crystal	space group	system	functional	remark	net magnetic moment μ [Bohr magnetons per atom]
Fe₂CsSiAs (100) surface	I4mm	3.7 Å film	PBE	-	0.86
rutile VO2	P42/mnm	-	RPBE	-	0.33
NiCoSi	F4̄3m	-	PBEsol	-	0.47
CuC₂N₂S₂	P1̄	2D form, 1 layer	PBE+D3(BJ)	not the ground state; doubtful	0.13
tetragonal iron telluride	-	-	rev-vdW-DF2	-	0.98
CoRh	-	thin (001)-oriented layer, about 8 Å thick ({10-11} on the underlying hexagonal axes), with Ni for the outermost Co	PBEsol	-	0.94
YGdN₂ (110) surface	P4/mmm	9.8 Å film	PBEsol	-	1.75
Mn₃Ge (111) surface	Pm3̄m	6.2 Å film	WC	-	1.30
NiAg	-	(110) film, about 8 Å thick, with Cu for the outermost Ag	PBEsol	-	0.18
Ni₆Co (100) surface	C2/m	9.9 Å film	vdW-DF	-	0.80
iron phosphorus trisulfide	-	2D form	LAK	-	0.80
CoRuSi₂ (100) surface	P2₁	13.8 Å film	PBE	-	0.08
FeCuSrO₃	Amm2	-	PBEsol	-	0.64
fcc Fe	Fm-3m	(001) surface, 14.0 Å film	PBE	not the ground state	2.45
AlTiO₃	R3c	-	revPBE	-	0.20
iron(III) bromide	R3̄	-	r²SCAN+rVV10	-	1.25
VTiO₄	I4̄m2	-	PBEsol	-	0.16
Al₂CrMnO₄Cl₄	Fmm2	-	HSE06	-	0.58
SrEuGe4	I-4m2	-	r²SCAN	-	1.14
Sn₂V₂S₆TeSe	P3m1	-	LDA	-	0.18
Al₃TiO₆	R3	-	PBE	-	0.10
Mn₂Ba₂OSe₂F₂ (100) surface	I4/mmm	8.5 Å film	AM05	-	0.91
L21 SnMnNi₂ (110) surface	-	6.3 Å film	r²SCAN	-	1.19
ZnNi₂Fe (110) surface	Pmmm	6.1 Å film	PBE	-	0.94